Calculated properties

Y₃RhAlIn₂Ge₂ (Ama2, No. 40)
functional: HSE06
remark: doubtful: it includes the strain energy of another functional's geometry
Y₃RhAl₃Ge₂–Y₃RhIn₃Ge₂ mixing energy (P6̄2m endmembers as reference): 3.863 meV per atom